{"formula": "Cd2 Hg1 Pd3", "sg": "No. 123", "case": "wavelength: 800, thickness: 10", "xc": "PBEsol, from the optical spectrum", "Drude plasma energy ħω_p [eV]": 6.76}
{"formula": "Ge1 Sn1 Sr1", "sg": "No. 63", "xc": "r²SCAN, from the optical spectrum", "Drude plasma energy ħω_p [eV]": 4.86}
{"formula": "Fe2P-type Pd2Ge", "xc": "r²SCAN, from the optical spectrum", "Drude plasma energy ħω_p [eV]": 4.89}
{"formula": "C8 Cd3 Si8", "sg": "No. 156", "case": "wavelength: 450, thickness: 10", "xc": "PBEsol, from the optical spectrum", "Drude plasma energy ħω_p [eV]": 2.76}
{"formula": "Mg2AuSn2", "sg": "P-4m2", "case": "wavelength: 633, thickness: 10", "xc": "PBEsol, from the optical spectrum", "Drude plasma energy ħω_p [eV]": 5.73}
{"formula": "B2 Ir3 Sc1", "sg": "No. 191", "xc": "r²SCAN, from the optical spectrum", "Drude plasma energy ħω_p [eV]": 3.95}
{"formula": "Ac1 Ba1 In6", "sg": "No. 225", "case": "wavelength: 633, thickness: 10", "xc": "PBE, from the optical spectrum", "Drude plasma energy ħω_p [eV]": 5.07}
{"formula": "I2 Ru1 Th2", "sg": "No. 164", "xc": "r²SCAN, from the optical spectrum", "Drude plasma energy ħω_p [eV]": 1.70}
{"formula": "Sc2 Te5 Zn1", "sg": "No. 156", "case": "wavelength: 1550, thickness: 10", "xc": "PBEsol, from the optical spectrum", "Drude plasma energy ħω_p [eV]": 3.14}
{"formula": "Ca1 In2 Zn1", "sg": "No. 140", "xc": "r²SCAN+rVV10, from the optical spectrum", "Drude plasma energy ħω_p [eV]": 5.92}
{"formula": "Ta1 Te6 W2", "sg": "No. 8", "case": "wavelength: 633, thickness: 10", "xc": "r²SCAN, from the optical spectrum", "Drude plasma energy ħω_p [eV]": 2.05}
{"formula": "Mo1 Nb2 Sn1", "sg": "No. 131", "xc": "r²SCAN, from the optical spectrum", "Drude plasma energy ħω_p [eV]": 2.49}